Computed values

LaBr₂Cl in Pm, no. 6
functional: DFT (PBEsol)
orientationally averaged electronic relative permittivity εr,∞: 4.422
directionally averaged long-wavelength refractive index: 2.103

GeO₂, (001)-oriented slab, approx. thickness 7 Å, Si instead of the outermost Ge
functional: DFT (PBE)
ionization energy: 7.6 eV